Calculated properties

| compound | symmetry | case | theory | remark | [ρ(B) − ρ(0)]/ρ(0) (orbital, B ⊥ J, mean of three axes, Bλ = 100 T nm) [%] | [ρ(B) − ρ(0)]/ρ(0) (orbital, B ⊥ J, mean of three axes, Bλ = 1000 T nm) [%] | relative resistivity change from orbital motion in a longitudinal magnetic field, averaged over three axes at Bℓ = 100 T nm [%] | relative resistivity change from orbital motion in a longitudinal magnetic field, averaged over three axes at Bℓ = 1000 T nm [%] |
|---|---|---|---|---|---|---|---|---|
| Sr5Al9 | R-3m | r2SCAN structure | LAK + Boltzmann transport with a constant mean free path | not checked against measurements | 3.8 | 110 | 2.1 | 31 |
| rhombohedral Nb₂Be₁₇ | R3̄m | r2SCAN-optimized geometry | HSE06 + Boltzmann transport with a constant mean free path | not checked against measurements | 1.8 | 44 | 1.2 | 33 |